{"compound": "orthorhombic Cm2S3", "space_group": "Pnma, No. 62", "method": "r2SCAN", "electron DOS effective mass [m_e]": 0.48, "effective density of states at the conduction band edge at 300 K [per cm³]": 8.3e+18, "energy distance to the next-lowest conduction band with the same spin orientation [eV]": 0.91, "hole mass [m_e]": 0.95, "hole DOS mass mdh [m_e]": 1.0, "hole effective density of states (Nv) at 300 K [per cm³]": 2.5e+19}
{"compound": "monoclinic AlSeBr7", "space_group": "Pc, No. 7", "method": "r²SCAN+rVV10", "heat of formation [eV atom⁻¹]": -0.66}
{"compound": "rhombohedral BaEu2V2O8", "space_group": "R-3m, No. 166", "method": "r2SCAN", "net magnetization [T]": 0.89}
{"compound": "tetragonal Pd7ZnSb2", "space_group": "I4/mmm, No. 139", "method": "r2SCAN", "heat of formation [eV atom⁻¹]": -0.40}
{"compound": "monoclinic MgCo4O8", "space_group": "C2/m, No. 12", "method": "HSE06", "largest absolute integrated magnetization in any Co atomic sphere [μB]": 1.02}
{"compound": "tetragonal TaO(AsO4)", "space_group": "P4/n, No. 85", "method": "r2SCAN", "abs(CQ) for As [MHz]": 33.7, "maximum arsenic nuclear quadrupole resonance (NQR) frequency [MHz]": 16.8}
{"compound": "orthorhombic RhPd6Zn5", "space_group": "Cmmm, No. 65", "method": "r2SCAN", "EFG Vzz (Rh) [×10²¹ V/m²]": 1.95, "Rh-site field-gradient asymmetry parameter": 0.11}
{"compound": "tetragonal SrZrRh", "space_group": "P4/nmm, No. 129", "method": "r2SCAN", "average Bader volume of Sr [Å3]": 23.6, "average Bader volume of Zr [Å3]": 17.5, "average Bader volume of Rh [Å3]": 39.9}